First-principles data

According to ωB97X-D3(BJ), the product complex of the gas-phase ligand exchange ScBr3 + In(CH3)3 → Sc(CH3)Br2 + In(CH3)2Br (singlet) has an In–Br distance (bond formed in the reaction) of 2.72 Å and a bond order (Mayer) of the In–Br bond formed on going from reactants to products of 0.41.